DFT results

According to HSE06+D3(BJ), monoclinic C<sub>2</sub>H<sub>12</sub>Al<sub>2</sub>N<sub>2</sub> (P2<sub>1</sub>/c) (remark: doubtful: it includes the strain energy of another functional's geometry) has a formation energy of -0.17 eV per atom.
At the PBEsol+SOC level, VHf3S4Te4 (P3m1) (+3.6% shear strain between [11-20] and [0001]) shows a net magnetic moment of 0.10 μB per atom.
According to DFT (r2SCAN), rhombohedral Y<sub>2</sub>MnZrS<sub>6</sub> (R3) (under biaxial strain of -1.6% in the (10-10) plane) has a largest spin moment on one atom of 4.391 μB, an energy relative to the unstrained cell of 3.678 meV/atom and a mean in-plane stress, positive in tension of -1.563 GPa.
According to hybrid DFT (HSE06), CsMnOSe (P4/nmm) (on the lattice of TlMnOSe) has a calculated band gap of 0.00 eV.
According to MACE-MPA-0 (machine-learned potential), orthorhombic Ti<sub>2</sub>NbCoSi<sub>4</sub> (Pmmm) (remark: doubtful: it relaxed to a cell whose proportions differ from the given one's by over 8%) has a lowest optical phonon at the zone centre (negative if imaginary) of -182.0 cm⁻¹.
According to DFT (r2SCAN), monoclinic Cs<sub>4</sub>CdZnGe<sub>2</sub> (C2/m) (biaxially strained by +3% in the (001) plane, cell otherwise fixed) has a hole mass (harmonic mean over directions) of 0.791 m_e, an energy relative to the unstrained cell of 6.414 meV/atom and a mean in-plane stress, positive in tension of 0.834 GPa.
According to MACE-MPA-0 (machine-learned potential), hexagonal In<sub>2</sub>CN<sub>2</sub>O<sub>2</sub> (P6<sub>3</sub>/mmc) has an elastic constant C11 of 140.4 GPa, an elastic constant C12 of 143.5 GPa, an elastic constant C13 of 114.4 GPa, an elastic constant C33 of 204.6 GPa and an elastic constant C44 of 16.56 GPa.
At the PET-OMat-S (machine-learned potential) level, monoclinic TaTi<sub>3</sub>Al<sub>8</sub> (Cm) shows a lowest optical phonon at the zone centre (negative if imaginary) of 111.0 cm⁻¹.
According to DFT (r2SCAN), hexagonal BaRh<sub>3</sub>Zn<sub>2</sub> (P6/mmm) (remark: doubtful: the average over energy may be far from the value at the Fermi level itself, and can even change the other way) has a density of states within about 0.2 eV of the Fermi level of 0.965 states/eV per atom.
At the DFT (PBEsol) level, tetragonal MnFeHfGe<sub>2</sub> (I-4m2) (remark: doubtful) shows a magnetocrystalline anisotropy (positive for an easy axis) of -0.017 meV/atom and a magnetocrystalline anisotropy per volume (positive for an easy axis) of -0.191 MJ/m³.
At the SCAN level, trigonal HfMo<sub>2</sub>Se<sub>8</sub> (P-3m1) (remark: doubtful: it includes the strain energy of another functional's geometry) shows a formation energy of -0.30 eV per atom.
According to RPA@r2SCAN, LaGaH6 (R-3m) has a formation energy of -0.08 eV per atom.